Calculated properties

With r2SCAN meta-GGA, we obtain for Ag on the Al site (Ag_{Al}) in GaAl7N8 (Cm, #8) (chemically ordered alloy, 2a site, 4 N neighbors, mean bond length 1.90 Å) a silver Bader net charge at a total defect charge of +1 of 0.76 e, a silver Bader net charge at a total defect charge of 0 of 0.68 e, a silver Bader net charge at a total defect charge of -1 of 0.54 e and a silver Bader net charge at a total defect charge of -2 of 0.32 e.
With HSE06 ΔSCF on r2SCAN+rVV10 geometries, we obtain for an N atom (in a molecule with no bond to the surface; bonded to C and Mo; one of 2 alike) of intact adsorbed Mo(NtBu)2(NMe2)2 on (0001)-oriented α-Al2O3 with its surface hydroxylated to 15.3 bridging OH per nm² (adsorbate coverage of 0.73 per nm²) (remark: its lab check passed, but had no case like this) a N 1s BE (vs. E_vac of the adsorbate-free surface, one-point calibration to experiment) of 401.56 eV.
Calculations on the gas-phase reaction GaMe(NMe2)2 → GaMe(NMe2) + NMe2 with a collision-limit estimate on PBE0-D3(BJ) (remark: not checked against measurements) yield a log10(k∞,max/s⁻¹) at 200 °C of -12.9.
With HISS, we obtain for Ga substituting for Al near the interface of Al2O3 with the cation-terminated In0.5Ga0.5As(001) surface (1.6 Å into the amorphous Al2O3 from interface 2, the lower cation-terminated (001) face of In0.5Ga0.5As against Al2O3, at a site bonded to 4 O) (remark: one site in one model; shallow levels aren't counted; includes a wider rearrangement of the stack) a sole stable charge state within the In0.5Ga0.5As band gap of 0.00 e.
With LAK on r2SCAN geometries, we obtain for a Ga atom (bonded to 4 O; 2.84 Å from the defect) at an O vacancy holding one H (charge +1; as H on metal; the missing O was bonded to 1 Ga and 2 Zn; nearest metals Zn at 1.6 Å, Zn at 1.9 Å, Ga at 2.8 Å, Ga at 3.2 Å and Ga at 3.4 Å) in amorphous oxide of Ga and Zn in the atomic ratio 1:1 (remark: such values missed their lab check; a learned potential made the glass; includes a lasting rearrangement of the glass) a gallium-71 quadrupolar coupling C_Q of -18.4 MHz.
With PBEsol on r2SCAN+rVV10 geometries, we obtain for a substrate-free ZrO2 film 6 cation layers thick, cut parallel to the (111) plane of the monoclinic P21/c crystal (no adsorbates, 1 Si_Zr per 49 Å² supercell, dopants in the outermost cation plane) (remark: the same calculation in r2SCAN+rVV10 missed its lab check) a Si segregation energy relative to the slab centre (negative if favourable) of -1.614 eV per Si.
With PBEsol ΔSCF on r2SCAN geometries, we obtain for Cd on In's site next to Sn on In's site in zinc-blende InP (F-43m) (charge 0, atom: Sn with 4 P at 2.50 to 2.53 Å, part of the defect) (remark: such values missed their lab check, which had only other elements; one k-point can split like atoms by about 0.3 eV) a Sn 3d BE shift referenced to the tin-on-indium defect with charge +1 of -0.27 eV.
Calculations on subsurface interstitial N beneath the ferromagnetic Co(0001) surface (least strongly bound atom of the N adlayer (10.5 nm⁻², 5 per cell), lowest-energy site at a depth of up to 2.15 Å, other adatoms remaining on the surface) with rev-vdW-DF2 (remark: metastable, as a structure with another adatom moved lies lower) yield a maximum displacement d_max of any host atom in response to all N in the supercell of 0.59 Å and a N-induced host strain energy (supercell total for all N atoms) of 1.50 eV.
With DFT (PBEsol), we obtain for fluorine diffusion along the coincidence-site-lattice interface between rhodium (111) and titanium-terminated TiN(111) (16:13 lattice match, 13.9° rotation, strains of -0.4% and -0.4% in TiN) (remark: the same calculation in r2SCAN missed its lab check; an idealized interface) a Q along [-101] (formation + migration) of 1.80 eV, a Q along [1-21] (formation + migration) of 1.80 eV, an activation energy in the easiest direction minus the bulk value of -0.66 eV and an activation energy in the easiest direction minus the bulk value, plus the segregation energy of -2.98 eV.
Calculations on B on the P site (B_{P}) in InAl3P4 (P-43m, #215) (chemically ordered alloy) with DD-RSH-CAM yield an ε(+/0) − E_v of 0.17 eV, an E_c − ε(+/0) of 2.38 eV, an ε(0/-) − E_v of 0.72 eV, an E_c − ε(0/-) of 1.83 eV, an ε(-/2-) − E_v of 1.28 eV and an E_c − ε(-/2-) of 1.26 eV.
With optB86b-vdW on r2SCAN geometries, we obtain for Cd on the Rh site (Cd_{Rh}) in RhSi (Pnma, #62) (chemical potentials bounded by the elemental phases or spontaneous vacancy formation, competing compounds not considered) (remark: not checked against measurements) a Cd impurity formation energy in the Rh-rich limit, referenced to bulk Cd of 2.67 eV and a Cd impurity formation energy in the Si-rich limit, referenced to bulk Cd of 1.10 eV.
Calculations on a surface O atom (bonded to Si, and to Al of the adsorbate; 1.3 Å below the adsorbate-free surface's top heavy atom) beside reacted AlMe3 (split into C2H6Al (on O) and C2H6 (with CH3 from the slab, with no bond to the surface)) on α-cristobalite SiO2(101) slab carrying 4.9 OCH3 per nm² of surface (adsorbate coverage of 0.61 per nm²) with HSE06 ΔSCF on r2SCAN+rVV10 geometries (remark: its lab check passed, but had no case like this; other products may be lower) yield an O 1s BE (vs. E_vac of the adsorbate-free surface, one-point calibration to experiment) of 535.40 eV and a XPS chemical shift of O 1s from the substrate component of -1.40 eV.
Calculations on the SnSe2/In2Te3 heterobilayer with polar α-In2Se3-type In2Te3 (2×2 SnSe2 on the octahedral side of a √3×√3 polar layer strained to match, 30° twist, P away from SnSe2) with rev-vdW-DF2 (remark: not checked against measurements) yield a computed band gap E_g of 0.41 eV.
Calculations on cleavage through a sheet of Mn on Mo sites in the (001) plane of MoSi2 (I4/mmm) (C11b structure, 2.44 Mn per nm² or 1 per 4 primitive cells of the plane, neutral cell, cut between atomic planes 1.33 Å apart, with Si outermost on both sides) with r2SCAN meta-GGA (remark: not checked against measurements) yield a change in rigid work of separation per Mn atom relative to the pure crystal of -0.55 eV, a critical cleavage stress σ_c for rigid separation of 34.2 GPa and a relative change in peak traction with respect to the pure crystal of -3.3 %.
Calculations on a complex of Si on the Ga site and Mg on the Ga site (Si_{Ga}–Mg_{Ga}) in beta-Ga2O3 (C2/m, #12) (global-minimum configuration found for each charge state) with HSEsol (remark: not checked against measurements) yield a relaxation volume for q = +1, E_F at the VBM of -0.6 Å^3 and a V_rel (q = +1, E_F = CBM) of 6.5 Å^3.
With RPBE, we obtain for Sn substituting for Si at the (011) twin boundary in MnP-type NiSi (one solute atom per 0.66 nm²) (remark: not checked against measurements) a ΔE_seg for the lowest-energy segregation site, bulk NiSi substitutional reference (negative = attractive) of -0.13 eV.
With DFT (PBEsol), we obtain for the band of the bend of CH bonded to two C and Hf (mixed with the C-C stretch of CH bonded to two C and Hf; C-C stretch of CH3 bonded to C; the highest in wavenumber of 5 such; one mode per cell) at the reacting site after the step N-H* + Hf(MeCp)2Me(OMe) → N-Hf(MeCp)2(OMe)* + CH4 on β-Si3N4(0001) with surface densities of 6.0 nm⁻² for NH2 and 6.0 nm⁻² for NH (1.5 nm² supercell) (remark: not checked against measurements; the product may have lower forms) a surface-normal component of the infrared intensity per cell of 1.0 km/mol.
With PBE0-D3(BJ)//ωB97X-D3(BJ), we obtain for the BCl3···CH3C(O)OH precursor complex on the gas-phase protolysis pathway to BCl2OC(CH3)(O) + HCl (2S+1 = 1) (remark: not checked against measurements) a H − H(separated reactants) at 298 K of -60.1 kJ mol⁻¹.
With ωB97M-V//r2SCAN+rVV10, we obtain for the reaction Fe* + 3 F* + 3 CH4(g) → Fe vacancy + Fe(CH3)3(g) + 3 HF(g) at a top Fe atom (originally bonded to 5 F) on FeF3(01-12), fivefold site (surface unit cell of 1.33 nm²) (remark: r2SCAN+rVV10 missed its lab check on which materials etch) a net reaction energy per atom removed of 9.36 eV.
Calculations on the decomposition of adsorbed CH3C(CH3)CH3 to adsorbed CH3C(CH2)CH3 and adsorbed H on silicon-terminated tetragonal WSi2(112) with 14.5 extra silicon atoms preadsorbed per square nanometer (1.24 nm² surface supercell) with harmonic transition-state theory on optB88-vdW//rev-vdW-DF2 (remark: the same calculation in rev-vdW-DF2 missed its lab check on clean surfaces' barriers; the surface itself rearranges; an adsorbed state may be short-lived; the layer rearranges into a lower form than its reference; the search may have missed a lower arrangement of the layer) yield a log10 of the reverse rate constant in s⁻¹ at 300 °C, per site at unit coverages of -8.9.
With binary-encounter-Bethe (BEB) theory on G0W0 levels//ωB97X-D3(BJ), we obtain for gaseous SF3 (name: sulfur trifluoride) (remark: not checked against measurements) a Maxwellian electron-impact ionization rate coefficient at T_e = 2 eV of 3.3e-17 m³/s, a Maxwellian electron-impact ionization rate coefficient at T_e = 3 eV of 4.2e-16 m³/s, a Maxwellian electron-impact ionization rate coefficient at T_e = 5 eV of 4e-15 m³/s and a Maxwellian electron-impact ionization rate coefficient at T_e = 10 eV of 2.9e-14 m³/s.
Calculations on InMe3 adsorbed on fluorinated rutile GeO2(110), with 5.6 terminal F and 5.6 bridging F per nm² (coverage 0.93 per nm², reacted: split into InC2H6 (on F) and CH3F (with F from the surface, unbound), 1 In-C bond opened) with HSE06-D3//r2SCAN+rVV10 (remark: not checked against measurements; depends on the slab's thickness; other products may be lower) yield a reactive adsorption energy relative to the gas-phase molecule (negative = exothermic) of -1.54 eV.
With r2SCAN+rVV10, we obtain for an unsupported w-GaN(0001) film (P6_3mc, 6 cation layers) (2×2 supercell, 4 Cl⁻ adsorbed on the positive surface and as many H⁺ on the negative surface per 35 Å² cell) (remark: not checked against measurements; unsure, as the film's gap is nearly or fully closed in r2SCAN+rVV10; rough) an energy of an S = 1 state with respect to the S = 0 state of 0.8 eV.
With DD-RSH-CAM, we obtain for Er on the Zr site (Er_{Zr}) in monoclinic ZrO2 an Er–O nearest-neighbour bond length for charge +2 of 2.18 Å, a magnitude of the Er displacement from its lattice site for defect charge +2 of 0.17 Å, an Er–O nearest-neighbour bond length for charge +1 of 2.18 Å and a magnitude of the Er displacement from its lattice site for defect charge +1 of 0.21 Å.
With r2SCAN+rVV10, we obtain for the reaction GeH3SiH3(g) → GeH3* + SiH3* (dissociative adsorption; the two halves go to facing atoms of two dimer rows) at whichever two nearby dimer atoms give the lowest path (bare Ge and bare Ge) on clean Ge(001)-(2×1) (surface cell area 2.56 nm²) a d(Ge–Ge) at the TS (bond formed) of 2.68 Å, a transition-state interatomic distance of the Si–Ge bond made in the reaction of 2.90 Å, a R(Ge-Si) in the transition-state geometry, bond broken of 2.65 Å and a lower bound on the imaginary frequency of the transition state of 142 1/cm.
With r2SCAN meta-GGA, we obtain for CdTe:Cl (F-43m, N_Cl = 2.3×10²⁰ cm⁻³, 1.56% of Te sites) (periodic impurity array (q = 0), undoped r2SCAN+rVV10 latt. params., w/o SOC) (remark: the same calculation in HSE06 missed its lab check) a computed band gap change of the undoped host at the same electron concentration in a jellium background of -0.005 eV, an optical gap widening in a charged cell of the undoped host with as many extra electrons and a uniform positive background of 0.846 eV, a Drude effective mass of the pure host with as many conduction electrons on a homogeneous positive background of 0.275 m_e and an unscreened ħω_p (undoped host, same electron count, jellium background) of 1.06 eV.
Calculations on Al(N(CH3)2)Cl(ads) → Al(N(CH3)2)(ads) + Cl(ads) on D0₂₃ ZrAl3(110) (Al-terminated) with optB88-vdW//rev-vdW-DF2 (remark: this method puts whole depositions too far uphill) yield a reaction energy relative to isolated adsorbed species, without coadsorbate interactions of 0.46 eV.
With rev-vdW-DF2, we obtain for N_ad on the (100) face of Cu (weakest-bound of 6 N_ads per cell (10.2 nm⁻²), lowest-energy site, the rest coadsorbed) (remark: metastable, as a structure with two adatoms bonded lies lower) a maximum displacement d_max of any host atom in response to all N in the supercell of 0.55 Å and a N-induced host strain energy (supercell total for all N atoms) of 2.82 eV.
Calculations on Hf-site Nb near the a-HfO2/a-SiO2 interface (interface 2, depth 0.2 Å into a-HfO2, 7 oxygen neighbors) with HSE06 hybrid DFT (remark: one site in one model; this method missed its lab check) yield a Fermi contact coupling of 93Nb at the atom carrying the most spin, charge state -2 of -411.8 MHz.
With BEEF-vdW on rev-vdW-DF2 geometries, we obtain for an ordered monolayer of the amine C12H27N (R-NH2 → RNH2*, R = dodecyl) on (0001) face of bare titanium (coverage 3.85 molecules nm⁻², 2 per surface cell) (remark: this kind of calculation missed its lab check; r2SCAN+rVV10's magnetism here may be an artefact; such changes were mostly too negative; without spin, though the layer may be magnetic) a work function shift ΔΦ on coating of -2.39 eV.
Calculations on Co(EtCp)2 adsorbed on Si-terminated CoSi2(111) precovered with 4.7 I per nm² (1.49 nm² surface supercell) with rev-vdW-DF2 (remark: this method missed its lab check on clean surfaces; includes a transfer of charge that depends on the cell, and is probably overstated) yield an adsorption energy, with more negative values meaning stronger binding of -1.55 eV and a weakening of adsorption relative to the clean surface (positive if weaker) of 0.29 eV.
With ωB97M-V/SMD//B3LYP-D4, we obtain for the aqueous cleavage of the Si-Si bond of SiF3-SiH3 (a cluster model of silicon) by F⁻ with NH4⁺ (3 further explicit waters, etchant at 1 mol/L, its parts already together, associative path) (remark: this method missed its lab check; the change with temperature is unreliable) a Gibbs free energy of activation ΔG‡ at 80 °C for the greatest climb from the reactants or any previously reached minimum of 83.5 kJ mol⁻¹ and a log₁₀(k_TST/s⁻¹) per bond (80 °C, [preassociated etchant] = 1 M) of 0.5.